Compound	Symmetry	Method	Remark	d14 coefficient for second-harmonic generation [pm/V]
Ca(AsF6)2	I-42d	r2SCAN	signs depend on the cell's orientation	0.01